Calculated properties

## Ba2HfFeO6 [Fm-3m]
PBEsol results
remark: doubtful
mean atomic volume: 12.6 Å³/atom